Computed values

Within PBE, Ga6Al2NP7 (space group Pm) (+1.6% biaxial strain in the (100) plane, other dimensions held) is found to have a harmonic mean of the directional hole effective masses of 0.216 mₑ, a total energy per atom referenced to zero strain of 5.654 meV/atom and an average in-plane normal stress (+ tensile, − compressive) of 3.069 GPa.

Ga2NSb (space group P3m1, no. 156) was studied in LDA (VWN), where its calculated band gap equals 0.00 eV.